Computed values

Formula  Space group  System  Method  Remark  Energy of the overall reaction per atom removed [eV]
bare wurtzite ZnO(10-10)  -  reaction Zn* + 2 CH3SH(g) → Zn vacancy holding 2 H + Zn(SCH3)2(g) at a top Zn atom (originally bonded to 3 O), 1.34 nm² cell  HSE06-D3(BJ)//r2SCAN+rVV10  r2SCAN+rVV10 missed its lab check on which materials etch  -0.26
bulk NiCl2  R-3m  etch reaction NiCl2(s) + 2 N2H4(g) → NiCl2(N2H4)2(g)  RPBE//r2SCAN+rVV10  only r2SCAN+rVV10 has a lab check's verdict; another spin state is close in energy  -1.18